Simulation summary

- ordered TlI₀.₅Cl₀.₅ (space group Amm2, no. 38), +1% equibiaxial strain in (001): rVV10 maximum first-shell bond length around thallium 3.835 Å, out-of-plane strain ε⊥ for the (001) orientation -0.475 %
- Ag3Tl2BiO6 (space group C2/m), -0.8% biaxial strain in the (100) plane: HSE06 hybrid DFT maximum first-shell bond length around thallium 2.297 Å, out-of-plane strain ε⊥ for the (100) orientation 1.085 %
- Tl₂Pb₂S₃ (space group C2/m, no. 12), +1% equibiaxial strain in (001): r2SCAN+rVV10 maximum first-shell bond length around thallium 3.268 Å, out-of-plane strain ε⊥ for the (001) orientation -0.858 %
- K₂TlCl₃ (space group Immm, no. 71): HSE06 hybrid DFT maximum first-shell bond length around thallium 3.254 Å
- WTlOBr₄ (space group C2/m, no. 12), -0.8% equibiaxial strain in (100): r2SCAN+rVV10 maximum first-shell bond length around thallium 3.346 Å, out-of-plane strain ε⊥ for the (100) orientation 0.676 %